DFT results

formula; symmetry; system; functional; result; measured
Li4ZrCO6; C2; on the lattice of Li4TiCO6; r2SCAN+rVV10; computed band gap 4.9 eV; -
SnGe4Si7; Cm; +1.5% uniaxial strain along [010]; r²SCAN; volume 22 Å³ per atom; -
ScInN2; P3m1; -; PBEsol; "density 5.273 g/cm³; mean distance to the nearest neighbour 2.111 Å; lattice constant a 3.535 Å; lattice constant c 5.463 Å; mean distance from the In site to its 4 nearest neighbours 2.157 Å"; -
SrMgTi2O6; P4mm; -; PBEsol; formation energy -3.1 eV per atom; -
Pb2GeSn; P3m1; at 1 GPa; r²SCAN; "lattice constant a 4.526 Å; lattice constant c 15.43 Å; density 7.353 g/cm³; mean distance to the nearest neighbour 2.785 Å; shortest distance from Pb to its first shell of neighbours 2.740 Å; longest distance from Pb to its first shell of neighbours 2.961 Å"; -
ZnSnO2; P2_1/m; -; LDA; lowest optical phonon at the zone centre (negative if imaginary) 67.53 cm⁻¹; -
Ga3AlAs2Sb2; Pmm2; -; PBE; formation energy -0.2 eV per atom; -
β-Si3N4; -; -; PBEsol; "lattice constant a 7.628 Å; lattice constant c 2.912 Å; density 3.176 g/cm³; mean distance to the nearest neighbour 1.737 Å; shortest distance from N to its first shell of neighbours 1.734 Å; longest distance from N to its first shell of neighbours 1.741 Å"; a = 7.61, c = 2.91 Å (β), density = 3200 kg/m³ (β)